formula; symmetry; case; method; average lateral strain [%]
TiSiC2; P3m1; -3% uniaxial strain along [0001]; GGA-PBE; 0.784
α-elemental boron; -; uniaxially strained by -3% along [1-100]; GGA-PBEsol; 0.584
Co3NiSiPb; P3m1; uniaxially strained by -1% along [0001]; GGA-PBEsol; 0.249
MgZnHfSnO6; R3; -1.2% uniaxial strain along [0001]; r²SCAN; 0.305
LiAgF2; R-3m; -1% uniaxial strain along [1-100]; GGA-PBE; 0.221
pyrophanite (manganese(II) titanate); R-3; uniaxially strained by +2% along [0001]; GGA-PBEsol; -0.508
Ta3FeS6; P6322; uniaxially strained by -0.5% along [0001]; GGA-PBEsol; 0.090
D022 NbAl3; I4/mmm; +1.2% uniaxial strain along [001]; GGA-PBEsol; -0.158
TiCrAlC; P3m1; uniaxially strained by -1.5% along [0001]; GGA-PBEsol; 0.364
Pb2SnTiO6; R3m; uniaxially strained by -1.6% along [0001]; GGA-PBE; 0.316
ordered Si0.25Ge0.75; P-6m2; uniaxially strained by +2% along [1-100]; GGA-PBEsol; -0.400
PbCdTe2; R-3m; uniaxially strained by +2.4% along [0001]; r²SCAN; -0.758